DFT results

GGA-PBEsol predicts that a sheet of CuInP2Se6 (+2% uniaxial strain along a shortest lattice vector, other dimensions held) has a strain energy per atom of 2.283 meV per atom and a 2D uniaxial stress σ (positive in tension) of 1.059 N/m.